InGaAlAs3 (No. 156)
functional: revPBE
E_form: -0.36 eV/atom